{"formula": "[MoOCl2(OH)(H2O)2] dissolved in water", "case": "octahedral, S = 1/2", "xc": "B3LYP-D4/C-PCM with 12 explicit outer waters", "mean bond length from Mo to Cl [Å]": 2.424, "mean bond length from Mo to oxo [Å]": 1.673, "mean bond length from Mo to hydroxide [Å]": 1.946, "mean bond length from Mo to water [Å]": 2.226, "number of hydrogen bonds donated to the outer waters": 5, "number of hydrogen bonds accepted from the outer waters": 4}